Calculated properties

formula & space group & functional & remark & result \\
\hline
Ag$_2$Cu$_3$ & I4/mmm & PET-OMAD-S (machine-learned potential) & - & lowest zone-center optical phonon frequency (negative if imaginary) 90.53 cm^-1 \\
SrMgAgSn2 & I-4m2 & PET-OMAD-S (machine-learned potential) & - & lowest zone-center optical phonon frequency (negative if imaginary) 34.18 cm^-1 \\
Cd$_4$HgSeTe$_4$ & Imm2 & Stillinger-Weber (force field) & - & lowest zone-center optical phonon frequency (negative if imaginary) 42.72 cm^-1 \\
AlAuTa$_2$ & P4/mmm & PBEsol & - & lowest zone-center optical phonon frequency (negative if imaginary) 91.49 cm^-1 \\
Ag$_3$Zr$_2$ & I4/mmm & PBEsol & - & lowest zone-center optical phonon frequency (negative if imaginary) 103.2 cm^-1 \\
In$_2$PSb & Amm2 & MACE-MPA-0 (machine-learned potential) & doubtful & lowest zone-center optical phonon frequency (negative if imaginary) -28.51 cm^-1 \\
PtPd6Au2 & C2/m & MACE-MPA-0 (machine-learned potential) & - & lowest zone-center optical phonon frequency (negative if imaginary) 63.02 cm^-1 \\
O$_5$Sc$_2$Sr$_2$ & C2/m & PBEsol & - & lowest zone-center optical phonon frequency (negative if imaginary) 100.6 cm^-1 \\
AsNV$_2$ & P6$_3$/mmc & PET-OMat-S (machine-learned potential) & - & lowest zone-center optical phonon frequency (negative if imaginary) 117.7 cm^-1 \\
Au$_2$BiSn & Pmmn & PET-OMAD-S (machine-learned potential) & - & lowest zone-center optical phonon frequency (negative if imaginary) 28.43 cm^-1 \\
Ni$_3$Pd & R$\bar{3}$m & PBEsol & - & lowest zone-center optical phonon frequency (negative if imaginary) 83.16 cm^-1 \\
MgRh$_3$Y$_2$ & P$\bar{3}$m1 & PBEsol & - & lowest zone-center optical phonon frequency (negative if imaginary) 60.89 cm^-1 \\
Au2In6Sn & P-3m1 & SevenNet-0 (machine-learned potential) & - & lowest zone-center optical phonon frequency (negative if imaginary) 17.90 cm^-1 \\
Ta4WMo5 & P4/mmm & EAM (force field) & - & lowest zone-center optical phonon frequency (negative if imaginary) 54.58 cm^-1 \\
Ge$_2$MoPt$_2$Si & Pmc2$_1$ & PET-OMAD-S (machine-learned potential) & - & lowest zone-center optical phonon frequency (negative if imaginary) 72.31 cm^-1 \\
FeLa$_2$RuSi$_4$ & Amm2 & r²SCAN & - & lowest zone-center optical phonon frequency (negative if imaginary) 104.5 cm^-1 \\
sodium strontium cobalt oxide (Na$_2$SrCoO$_4$) & #82 & PET-OMat-S+D3(BJ) (machine-learned potential) & - & lowest zone-center optical phonon frequency (negative if imaginary) 112.2 cm^-1 \\
La3Au2Ag3 & P-62m & PBEsol & - & lowest zone-center optical phonon frequency (negative if imaginary) 45.20 cm^-1 \\
YAuO2 & R-3m & MACE-MPA-0 (machine-learned potential) & - & lowest zone-center optical phonon frequency (negative if imaginary) 88.00 cm^-1 \\
Mg2Ni4C & I41/amd & MACE-MPA-0 (machine-learned potential) & - & lowest zone-center optical phonon frequency (negative if imaginary) 79.22 cm^-1 \\
SiZr$_8$ & I4/mmm & PBEsol & - & lowest zone-center optical phonon frequency (negative if imaginary) 78.26 cm^-1 \\
LaSc$_2$Y$_2$ & P4/mbm & PBEsol & - & lowest zone-center optical phonon frequency (negative if imaginary) 42.63 cm^-1 \\
PbSe$_2$Sr & R$\bar{3}$m & PBEsol & - & lowest zone-center optical phonon frequency (negative if imaginary) 56.15 cm^-1; mean high-frequency relative permittivity 8.581; mean long-wavelength refractive index 2.929 \\
CoRh & P$\bar{3}$m1 & PET-OMat-S (machine-learned potential) & - & lowest zone-center optical phonon frequency (negative if imaginary) 74.80 cm^-1 \\